Simulation summary

According to vdW-DF2, In$_{8}$Al$_{2}$P$_{8}$BiSb (Pm) (+2% biaxial strain in the (010) plane) has an elastic strain energy of 6.721 meV/atom and an average in-plane stress (σ$_{xx}$ + σ$_{yy}$)/2 (tensile > 0) of 1.785 GPa.
According to optPBE-vdW, Sb$_{4}$Te$_{3}$ (R-3m) (-2.25% biaxial strain in the (0001) plane) has an elastic strain energy of 7.127 meV/atom and an average in-plane stress (σ$_{xx}$ + σ$_{yy}$)/2 (tensile > 0) of -1.498 GPa.